Q: What does DFT (LDA) give for TiSn₃S₄Se₄ (C2/m, monoclinic)?
A: The DOS near EF (about ±0.4 eV) is 0.343 states/eV per atom.

Task: estimate the DFT-r2SCAN result for Co₃S₄ (Fd-3m, cubic) ([001] axis strained uniaxially by +1.6%).
Answer: DOS near EF (about ±0.4 eV) 0.644 states/eV per atom, strain energy 1.415 meV atom⁻¹ and uniaxial stress σ (positive in tension) 2.127 GPa